crystal  space group  case  theory  remark  result
Rh(CH2CHCH2)3 adsorbed on Rh(211) precovered with 7.3 CO per nm²  -  1.78 nm² cell  r²SCAN+rVV10//rev-vdW-DF2  the same calculation in rev-vdW-DF2 missed its lab check on clean surfaces; an adsorbed state may be short-lived; the slab's lower magnetic state isn't used  E_ads (negative if bound) -3.25 eV
HfO2  Pca21  Sc on Hf's site next to Ta on Hf's site, charge -1, spin 1/2, about C1 symmetry, nucleus: Hf with 7 O at 2.01 to 2.25 Å, 3.9 Å from the atom with the most spin  PBEsol on HSE06 geometries  hardly checked against measurements for such a metal; the electron may be partly the host's own; the isotropic part lacks core polarization  isotropic component of the ¹⁷⁷Hf hyperfine tensor 9.43 MHz; dipolar ¹⁷⁷Hf hyperfine coupling constant T (A∥ = a_iso + 2T) 0.62 MHz
reconstructed a-SiO2 surface with F  -  one impact of a neutral 25 eV Ar atom, polar angle 0°, aim 0.1 Å from highest Si, trajectory clearing F at 0.8 Å above the top by 0.89 Å and Si at 0.4 Å below the top by 0.10 Å, T_slab = 0 K, depth origin at the host's highest atom, positive downward  r²SCAN molecular dynamics  one trajectory, not a mean; a learned potential made the glass  kinetic energy (KE) of the substrate atoms at a simulation time of 42.8 fs 11.90 eV; kinetic energy (KE) of the substrate atoms at a simulation time of 62.5 fs 10.17 eV; kinetic energy (KE) of the substrate atoms at a simulation time of 80.1 fs 10.01 eV; kinetic energy (KE) of the substrate atoms at a simulation time of 97.7 fs 9.64 eV; kinetic energy (KE) of the substrate atoms at a simulation time of 140.2 fs 6.65 eV; kinetic energy (KE) of the substrate atoms at a simulation time of 181.2 fs 8.01 eV
a Si vacancy with added 2 H near the interface of SiO2 on the polar faces of 4H-SiC  -  0.7 Å into the 4H-SiC from interface 1, the Si face, (0001), of 4H-SiC against SiO2  HSE  one site in one model  M_tot (spin) for charge state -2 0.00 μ_B
one Pd atom adsorbed on a freestanding 1H-MoS2 monolayer bearing one upper-surface V_S, at 6% biaxial tension  -  adsorbed from above  r²SCAN+rVV10  -  atoms-in-molecules (AIM) charge on Pd -0.21 e; μ_Pd (Hirshfeld) 0.00 μ_B; total spin moment M_tot 0.0 μ_B; shortest palladium–molybdenum distance 2.66 Å
the reaction IrCp(CO)2* → Ir(CO)2* + (Cp)* on Ir(211) precovered with 7.7 CO per nm²  -  1.82 nm² cell  harmonic transition-state theory on rev-vdW-DF2  this method missed its lab check on clean surfaces' barriers; an adsorbate's ring lies on the surface, and has nearly left its metal; an adsorbed state may be short-lived; the saddle has no imaginary mode on a rigid slab; may be too fast, as any rise to the separated fragments isn't counted  decadic logarithm of the forward rate coefficient in s⁻¹ at 200 °C 12.3; decadic logarithm of the forward rate coefficient in s⁻¹ at 300 °C 12.4; decadic logarithm of the forward rate coefficient in s⁻¹ at 400 °C 12.5
thermal ALD of TiSi onto the Si-terminated TiSi(210) substrate (b < c < a axis convention) with a Ti(C6H6)2 → SiCl4 → H2 cycle  -  doses: 10 Pa for 2 s then 100 Pa for 10 s then 100 Pa for 10 s, with 5 s purges  a mean-field microkinetic model on optB88-vdW//rev-vdW-DF2 (worse than guessing on published processes)  this model missed its lab check; the model has no sink for the precursor's carbon, so any that stays limits growth; some by-products' volatility is assumed; no growth of TiSi, with solid TiC favoured; that may be false, as this functional puts deposition too far uphill  net number of Si atoms deposited per unit area per cycle at 100 °C 0.00 atoms/nm²; net number of Ti atoms deposited per unit area per cycle at 100 °C 0.00 atoms/nm²; net number of Si atoms deposited per unit area per cycle at 200 °C 0.00 atoms/nm²; net number of Ti atoms deposited per unit area per cycle at 200 °C 0.00 atoms/nm²; net number of Si atoms deposited per unit area per cycle at 300 °C 0.046 atoms/nm²; net number of Ti atoms deposited per unit area per cycle at 300 °C 0.046 atoms/nm²
ZrO2:La,V (9.38 and 9.38 cat%, respectively) in the monoclinic P21/c phase  -  stress-free, Zr26La3V3O64 SQS supercell, one configuration  HSE  -  mean static relative permittivity at constant strain 23.9; minimum principal static dielectric constant (clamped, constant strain) 19.0; middle principal static relative permittivity at fixed strain 25.0; largest principal static relative permittivity ε^S 27.8
WF6 adsorbed on GaN(0001), F-terminated at θ = 3/4 with respect to top Ga  -  undissociated, 0.95 molecules/nm²  r²SCAN+rVV10  the slab has an unscreened polarization field; a bond of the surface opens  shortest W(adsorbate)-F(surface) bond length 2.02 Å; shortest F(adsorbate)-Ga(surface) bond length 1.95 Å; largest change in tungsten-fluorine bond length on adsorption 0.189 Å
second intermediate in the aqueous cleavage of the Si-As bond of SiH2(OH)-AsH2 (a cluster model of arsenic-doped silicon) by acid hydrolysis with H3O⁺  -  3 further explicit waters, etchant at 1 mol/L, associative path; at this point: adduct  B3LYP-D4/C-PCM  -  Si–As(leaving group) distance 2.686 Å
GaP  -  point defect As(Ga), charge -1, spin 1/2, about C3v symmetry, nucleus: P with 3 Ga at 2.33 to 2.35 Å and 1 As at 2.42 Å, 2.42 Å from the atom with the most spin, mean of 3 alike  PBEsol on HSE06 geometries  a mean over unlike nuclei or directions; the isotropic part lacks core polarization; in a test radical the isotropic part was over 25% off the all-electron value  A_iso(³¹P) 69.6 MHz; b(³¹P) (A∥ = a + 2b) 34.1 MHz
a-In–Ga–Zn–O with cation ratio In:Ga:Zn = 1:3:2  -  In atom (with a share of the trapped electrons; neighbours O at 2.09, 2.11 and 2.25 Å; nearest metal Zn at 2.56 Å; 2.18 Å from the defect) at an O vacancy holding one H (charge -1; as H on metal; the missing O was bonded to 2 In, 1 Ga and 1 Zn; nearest metals Ga at 2.1 Å, In at 2.2 Å, Zn at 2.2 Å, In at 2.4 Å and Zn at 3.2 Å)  LAK on r²SCAN geometries  such values missed their lab check, which had only other elements; a learned potential made the glass; it may ionize in a larger cell; metals trap two of the electrons, and in HSE06 such forms are almost never as stable as charge +1  C_Q (e²qQ/h) of ¹¹⁵In -366 MHz; electric-field-gradient (EFG) asymmetry η 0.71
amorphous In-Ga-Zn oxide (In:Ga:Zn = 3:2:1)  -  Ga atom (bonded to 4 O; 3.36 Å from the defect) at interstitial H (charge -1; as a hydroxyl; nearest metals In at 2.6 Å, In at 2.6 Å, Ga at 2.7 Å, In at 2.7 Å and Ga at 3.0 Å)  HSE06 on r²SCAN geometries  such values missed their lab check; a learned potential made the glass; it may ionize in a larger cell; metals trap two of the electrons, and in HSE06 such forms are almost never as stable as charge +1  ⁷¹Ga quadrupolar coupling constant C_Q 23.3 MHz
AlCTi2  P63/mmc  point defect Nb(Al)  PBEsol on r²SCAN geometries  not checked against measurements  Nb impurity formation energy, referenced to bulk Nb and bulk Al 1.77 eV
wurtzite AlN  P63mc  Ca on Al's site next to S on N's site, charge +1, spin 1/2, about Cs symmetry, nucleus: Al with 4 N at 1.87 to 1.90 Å, 4.51 Å from the atom with the most spin, mean of 2 alike  r²SCAN on HSE06 geometries  the isotropic part lacks core polarization  a_iso(²⁷Al) 1.52 MHz; ²⁷Al anisotropic hyperfine constant b (A∥ = a + 2b) 1.79 MHz
SiH3Cl* dissociation to SiH3* + Cl* over Si-terminated HfSi(210) (lattice constants b < c < a)  -  -  optB88-vdW//rev-vdW-DF2  the same calculation in rev-vdW-DF2 missed its lab check; it probably has a faster way to split  activation energy from the adsorbed reactant 0.02 eV; ETS − E(gas-phase reactant) -1.47 eV
the reaction Al(CH3CH(CH2)CH3)(Cp)* → Al(CH3CH(CH2)CH3)* + (Cp)* on Al/Cu-terminated η2-CuAl(001) (axes b < c < a)  -  -  harmonic transition-state theory on optB88-vdW//rev-vdW-DF2  the same calculation in rev-vdW-DF2 missed its lab check on barriers  decadic logarithm of the forward rate coefficient in s⁻¹ at 200 °C 12.0; decadic logarithm of the forward rate coefficient in s⁻¹ at 300 °C 11.8; decadic logarithm of the forward rate coefficient in s⁻¹ at 400 °C 11.7; 300 °C reverse rate constant per site at unit coverages, log10(k/s⁻¹) 7.6
HfZrO4  Pc  F on O's site next to La on Hf's site, polar orthorhombic phase, Hf and Zr in alternate (001) planes, charge -1, spin 1/2, on the O site with 1 Hf and 2 Zr at a mean 2.11 Å, about C1 symmetry, nucleus: Zr with 6 O at 2.10 to 2.40 Å and 1 F at 2.16 Å, with the most spin  DD-PBE0 on HSE06 geometries  not checked against measurements  quadrupole interaction constant eQV_zz/h for zirconium-91 23.9 MHz
Al2Cu  I4/mcm  randomly placed Ar atoms on Al sites, c = 6.2/100 per lattice site, or 9% relative to Al sites only  GGA-PBEsol  the lattice partly rebuilt itself on relaxing; a cell changed shape, which a film might not allow; not fully relaxed  root-mean-square displacement of atoms from their ideal lattice positions 0.47 Å; largest principal strain against the perfect crystal at equal volume, in any cell, uncertain by up to 2 points 3.1 %
reaction 5/2 [Al(N(CH3)2)3]2(g) + ZrCpCl3(g) → ZrAl3(s) + AlCp(g) + AlCl3(g) + 15 CH3NCH2(g) + 15/2 H2(g)  -  -  optB88-vdW//rev-vdW-DF2  this method missed its lab check, putting depositions too far uphill  ΔE_rxn (electronic) 28.86 eV; ΔrG at 200 °C, pi = 1 bar for every gas 10.34 eV; ΔrG at 300 °C, pi = 1 bar for every gas 7.09 eV; ΔrG at 400 °C, pi = 1 bar for every gas 3.83 eV
additional S atom in a-Ti37Al27C36  -  in one cell, at the highest saddle of the easiest endless path, with nearby atoms Al 2.23, Al 2.33, Al 2.36, Ti 2.39, Ti 2.66 Å away  r²SCAN  a learned potential made the glass; no mode is imaginary here, as the unstable one also moves the host  lowest of the three S vibrational frequencies with host atoms fixed 149 1/cm; intermediate of the three vibrational eigenfrequencies of the S atom in a static host 279 1/cm; vibration frequency of the stiffest of the three sulfur modes in a static host 369 1/cm
titanium diffusion along the CSL heterointerface of Rh(111) and Ta-terminated TaN(0001) in the WC structure  -  near-coincidence 16:13 cell, rotated through 13.9°, TaN layer under 1.5% and 1.5% in-plane strain  r²SCAN  this method missed its lab check; an idealized interface  energy penalty for substitutional occupancy by Ti relative to its most stable state there 0.00 eV; E(Ti_Rh + V_Rh pair) − E(most stable Ti state there) 1.26 eV
Ge migration along the N-terminated Cu(111)/TiN(111) coincidence interface  -  near-coincidence 4:3 cell, rotated through 30°, TiN layer under -2.4% and -2.4% in-plane strain  GGA-PBEsol  the same calculation in r2SCAN missed its lab check; an idealized interface  ΔE for moving the solute from its most stable bulk Cu site to the segregation site (negative = downhill) 0.03 eV
α-Al2O3(0001) hydroxylated to 15.3 bridging OH/nm²  -  reaction O-InMe2* + H2O → O-InMe(OH)* + CH4 (co-reactant's ligand exchange; following O-H* + InMe3 → O-InMe2* + CH4; the grafted In is bonded to one O and one OH of the surface), simulation box cross-sectional area: 1.37 nm2  transition-state theory on HSE06-D3(BJ)//r²SCAN+rVV10  r2SCAN+rVV10 missed its lab check on barriers  log10 of the reaction rate per free site (s⁻¹) from the gas phase at 1 Torr and 100 °C -1.9; log10 of the reaction rate per free site (s⁻¹) from the gas phase at 1 Torr and 200 °C -1.0; log10 of the reaction rate per free site (s⁻¹) from the gas phase at 1 Torr and 300 °C -0.3; log10 of the reaction rate per free site (s⁻¹) from the gas phase at 1 Torr and 400 °C 0.2; log10 surface reaction rate constant (s⁻¹, from the adsorbed state, 100 °C) 0.2; log10 surface reaction rate constant (s⁻¹, from the adsorbed state, 200 °C) 2.9
c-BN  -  Va(B)–S(N) center, charge +1, spin 1/2, about Cs symmetry, nucleus: S with 3 B at 1.88 to 1.89 Å, part of the defect, 2.37 Å from the atom with the most spin  PBEsol on HSE06 geometries  may be spin-contaminated; the isotropic part lacks core polarization  isotropic ³³S hyperfine constant 36.2 MHz; b(³³S) [A∥ = a + 2b] 6.89 MHz
Al4AsSb3  P-43m  point defect Mn(Al), ordered alloy  r²SCAN+rVV10  -  shortest Mn–As bond length, q = 0 2.49 Å; distance of the Mn atom from the lattice site, charge 0 0.14 Å; shortest Mn–As bond length, q = -1 2.52 Å; distance of the Mn atom from the lattice site, charge -1 0.10 Å
N interstitial defect near the interface between SiO2 and the underlying Si3N4  -  in a-SiO2, 1.1 Å from interface 2, nearest neighbours 1 N + 1 Si (q = +1) and 3 Si (q = -3)  HSE  one site in one model; its depth differs with its charge; this method missed its lab check; includes rebonding  1D configuration coordinate offset ΔQ, charge states +1/-1 19.1 amu^½ Å
(100) silicon with a 2×1 dimer reconstruction and every dimer atom singly H-terminated  -  etch step (*Si)2(*SiH)SiH + Br(g) → (*Si)2(*SiH)Si• + HBr(g) (Br• taking H), simulation box with 1.18 nm² in-plane area  rev-vdW-DF2//r²SCAN+rVV10  r2SCAN+rVV10 missed its lab check on barriers; a barrierless path may exist; a lower path may exist; semilocal DFT tends to lower or remove radicals' barriers; the product is barely a minimum; the saddle may be that of another motion  activation energy of the reverse reaction starting from the adsorbed products 0.00 eV; overall activation barrier including desorption (largest uphill energy difference from any state to a later one) 0.36 eV
Ta4N5  I4/m  O trapped at a vacancy of Ta, O next to 3 Ta and 1 N, host N displaced off the lattice sites, including the vacancy's formation, O taken from H2O with release of H2, removed Ta referred to the pure element  PBEsol on rescaled r²SCAN geometries  not checked against measurements  heat of solution without zero-point correction 5.40 eV; dissolution energy with r2SCAN zero-point correction 5.18 eV
bixbyite Y2O3(111) hydroxylated to 3.1 bridging OH groups per nm²  -  band of the skeletal bend at Mo bonded to Cl and three O (mixed with the skeletal bend at Y bonded to six O; Y-O stretch of O bonded to Mo and Y; 2 modes per cell) at the reacting site after the step O-H* + MoO2Cl2 → O-MoO2Cl* + HCl, computational cell 1.9 nm² in area  GGA-PBEsol  such values missed their lab check in r2SCAN+rVV10; the product may have lower forms  harmonic freq. (intensity-weighted avg.) 323 1/cm
superlattice built from repeated rutile TiO2/HfO2 (101) bilayers  -  m = 3 and n = 1 cation layers, stress σ = 0, SG P21/c, parent rutile basis  DFT-LDA  the same calculation in r2SCAN+rVV10 missed its lab check; the rutile cell can't hold a distortion that may lower it; functionals disagree on whether it's polar; undoped rutile TiO2 comes out much too soft  soft phonon frequency for polarization along a 60 1/cm; frequency of the soft mode polarized along b 56 1/cm; polar soft-mode frequency ωSM along c 60 1/cm; a-axis soft-mode contribution normalized to the a-axis ionic dielectric constant 0.16; soft-mode dielectric strength normalised to the sum over all polar phonons (E ∥ b) 0.32; soft-mode dielectric strength normalised to the sum over all polar phonons (E ∥ c) 0.42
reaction MoH2Cp2* → MoH2(cyclo[CCHCHCHCH])(Cp)* + H* on Mo(321) precovered with 10.8 H per nm²  -  slab area 1.67 × 10⁻¹⁴ cm² per cell  RPBE//rev-vdW-DF2  -  ETS − E(gas-phase reactant) 0.20 eV; TS energy shift, covered minus clean surface, gas-referenced 1.59 eV